First-principles data

Formula & Space group & System & Theory & Result \\
\hline
trigonal CoCuGa3 & P-3m1 & (11-20) facet & PBE & H adsorption energy (PBE) -0.33 eV \\
tetragonal SmNi2Si2 & I4/mmm & (103) facet & PBE & H adsorption energy (PBE) -0.42 eV; N adsorption energy (PBE) -0.81 eV; difference in adsorption energies Ead(H) − Ead(N) calculated with the PBE functional 0.39 eV \\
trigonal CoNiGa2Ge & P3m1 & (10-10) facet & PBE & H adsorption energy (PBE) -0.25 eV; S adsorption energy (PBE) -1.12 eV; difference in adsorption energies Ead(H) − Ead(S) calculated with the PBE functional 0.87 eV \\